Computed values

GaAs, (110) film, about 8 Å thick by HSE06@PBE -> calculated bandgap energy 1.67 eV
Li4Au2GaPb (space group No. 160), In substituting for Pb (In_Pb), substituted fraction x = 1/4 by DFT (PBE) -> average DOS within approximately ±0.4 eV of the Fermi level 0.291 states/eV per atom